Computed values

DD-RSH-CAM gives a Mg_{Al} center in aluminium nitride a shortest Mg–N separation, defect charge +1 of 1.96 Å and a Mg dopant offset from the lattice site at q = +1 of 0.12 Å.